We ran r2SCAN on Rh2ZnPdBi8 [No. 139] (remark: doubtful) and found that its density of electronic states g(E) within roughly 0.4 eV on either side of the Fermi level is 0.340 states/eV per atom and its energy of mixing ΔE_mix (reference states: RhPdBi4 and RhZnBi4, both in space group P4/mmm) is -15.57 meV atom⁻¹.